Simulation summary

DFT (r2SCAN) run on amorphous phase of InGaZnO₄ (3 K/ps quench), O atom (bonded to 1 In, 1 Ga and 1 Zn; 3.66 Å from the defect) at interstitial H (charge -1; as H on metal; nearest metals In at 1.8 Å, Ga at 2.7 Å, Zn at 2.9 Å, Ga at 2.9 Å and In at 2.9 Å) (remark: not checked against measurements; a learned potential made the glass; usually not the lowest form at this charge; includes a lasting rearrangement of the glass; without the cell's charged background, about 0.2 eV higher per unit of positive charge; with the core hole its sign may differ) finished: initial-state O 1s core-level shift (CLS) from the mean O binding energy in the defect-free film = -0.13 eV, O 1s binding energy shift in the initial-state approximation, relative to the same atom without the defect = -0.19 eV